Simulation summary

gaseous ZnFCl, name: chlorofluorozinc by CCSD(T)//ωB97X-D3(BJ) (remark: not checked against measurements) => adiabatic ionization energy 12.00 eV, vertical electron affinity 0.29 eV, adiabatic electron affinity 0.94 eV, anion vertical detachment energy 2.24 eV
gaseous GeF3I, name: trifluoroiodogermane by B2GP-PLYP-D3(BJ)//ωB97X-D3(BJ) (remark: not checked against measurements) => adiabatic ionization energy 10.59 eV, adiabatic electron affinity 2.00 eV
gaseous Ta(NH2), name: amidotantalum by ωB97M-V//ωB97X-D3(BJ) (remark: not checked against measurements; a ground state's spin is unsure) => adiabatic ionization energy 7.00 eV
gaseous Se(OH)(OiPr), name: hydroxo(isopropoxo)selenium by ωB97M-V//ωB97X-D3(BJ) (remark: not checked against measurements; the ion is at best metastable) => adiabatic ionization energy 8.20 eV
gaseous Mg(O2CH)2, name: bis(formato)magnesium by r2SCAN-D4//ωB97X-D3(BJ) (remark: not checked against measurements) => adiabatic ionization energy (the cation is rearranged) 10.34 eV
gaseous PtF, name: platinum monofluoride by CCSD(T)//ωB97X-D3(BJ) (remark: not checked against measurements; includes a large, rough spin-orbit shift; a ground state's spin is unsure) => adiabatic ionization energy 9.90 eV
gaseous MnMe2, name: dimethylmanganese by B2GP-PLYP-D3(BJ)//ωB97X-D3(BJ) (remark: not checked against measurements; spin-contaminated) => adiabatic ionization energy 7.88 eV, vertical electron affinity 0.23 eV, adiabatic electron affinity 0.29 eV, anion vertical detachment energy 0.24 eV
gaseous CCl2Br, name: bromodichloromethyl radical by CCSD(T)//ωB97X-D3(BJ) => adiabatic ionization energy 7.98 eV
gaseous CuCl, name: copper monochloride by ωB97M-V//ωB97X-D3(BJ) (remark: not checked against measurements) => adiabatic ionization energy 10.04 eV, vertical electron affinity 1.23 eV, adiabatic electron affinity 1.28 eV, anion vertical detachment energy 1.40 eV
gaseous ZnMe(nPr), name: methyl(propyl)zinc by B2GP-PLYP-D3(BJ)//ωB97X-D3(BJ) (remark: not checked against measurements) => adiabatic ionization energy 8.33 eV
gaseous SnCl2(OiPr), name: dichloro(isopropoxo)tin by B2GP-PLYP-D3(BJ)//ωB97X-D3(BJ) (remark: not checked against measurements; the ion is at best metastable) => adiabatic ionization energy 8.05 eV
gaseous GaCl(NH2)2, name: diamidochlorogallium by B2GP-PLYP-D3(BJ)//ωB97X-D3(BJ) (remark: not checked against measurements) => adiabatic ionization energy 9.30 eV, adiabatic electron affinity 0.37 eV, anion vertical detachment energy 1.76 eV